Simulation summary

Fe2CuBe3 (C2/m); r²SCAN; calculated density 5.83 g/cm3; decomposition energy (negative if stable) 149 meV atom⁻¹; cohesive energy (E$_{coh}$) 4.13 eV atom⁻¹; D(E$_F$) 0.38 per eV per atom
monoclinic YPbCl$_5$ (Cc, No. 9); r2SCAN+rVV10; calculated density 4.52 g/cm3; decomposition energy (negative if stable) 16 meV atom⁻¹; cohesive energy (E$_{coh}$) 4.15 eV atom⁻¹
(N4H4)(Cl2)2 (P-1); r2SCAN+rVV10; calculated density 1.92 g/cm3; cohesive energy (E$_{coh}$) 2.87 eV atom⁻¹
Rb2AgNbS4 (Pccm); r2SCAN+rVV10; calculated density 3.72 g/cm3; cohesive energy (E$_{coh}$) 4.14 eV atom⁻¹
orthorhombic Tc$_2$LaLiO$_6$ (Pmc2$_1$, No. 26); r²SCAN; calculated density 6.17 g/cm3; cohesive energy (E$_{coh}$) 5.81 eV atom⁻¹
tetragonal BiSrCs (P4/nmm, No. 129); PBE; calculated density 4.63 g/cm3; decomposition energy (negative if stable) -71 meV atom⁻¹; cohesive energy (E$_{coh}$) 2.35 eV atom⁻¹
L12 Pd$_3$V; r²SCAN; calculated density 10.53 g/cm3; decomposition energy (negative if stable) -15 meV atom⁻¹; cohesive energy (E$_{coh}$) 4.52 eV atom⁻¹; D(E$_F$) 0.94 per eV per atom
ZnBr2 (R-3m); r2SCAN+rVV10; calculated density 4.99 g/cm3; decomposition energy (negative if stable) 41 meV atom⁻¹; cohesive energy (E$_{coh}$) 2.52 eV atom⁻¹; vs expt.: cohesive energy 162.6 kcal/mol, or 2.35 eV per atom (CdCl2 type); ZnBr2 (I41/acd): density 4.22 g/cm³
rhombohedral silver bismuth disulfide (R-3m, No. 166); r2SCAN+rVV10; calculated density 7.23 g/cm3; decomposition energy (negative if stable) -3 meV atom⁻¹; cohesive energy (E$_{coh}$) 3.30 eV atom⁻¹; vs expt.: AgBiS2 (matildite, P-3m1): density 7.07 g/cm³
VPdAs (Pnma); r²SCAN; calculated density 8.32 g/cm3; decomposition energy (negative if stable) 58 meV atom⁻¹; cohesive energy (E$_{coh}$) 4.33 eV atom⁻¹; D(E$_F$) 0.27 per eV per atom
TaVRu2 (Fm-3m); PBE; calculated density 12.06 g/cm3; decomposition energy (negative if stable) 25 meV atom⁻¹; cohesive energy (E$_{coh}$) 7.00 eV atom⁻¹; D(E$_F$) 1.40 per eV per atom
monoclinic WTa$_2$Yb$_2$Ge$_4$ (P2$_1$/c, No. 14); r²SCAN; calculated density 12.14 g/cm3; cohesive energy (E$_{coh}$) 5.34 eV atom⁻¹; D(E$_F$) 0.813 per eV per atom
LiCaAs (Pnma); r²SCAN; calculated density 3.30 g/cm3; decomposition energy (negative if stable) -81 meV atom⁻¹; cohesive energy (E$_{coh}$) 3.41 eV atom⁻¹
trigonal NiMgCs$_2$Cl$_6$ (P-3m1, No. 164); r2SCAN+rVV10; calculated density 3.52 g/cm3; decomposition energy (negative if stable) -1 meV atom⁻¹; cohesive energy (E$_{coh}$) 3.64 eV atom⁻¹
monoclinic K$_{35}$F$_{39}$ (P2/m, No. 10); r²SCAN; calculated density 2.37 g/cm3; decomposition energy (negative if stable) 23 meV atom⁻¹; cohesive energy (E$_{coh}$) 3.63 eV atom⁻¹
otavite (CdCO3) (R-3c); r²SCAN; calculated density 4.98 g/cm3; decomposition energy (negative if stable) -186 meV atom⁻¹; cohesive energy (E$_{coh}$) 4.95 eV atom⁻¹; vs expt.: density 4.96 g/cm³ (otavite, synthetic)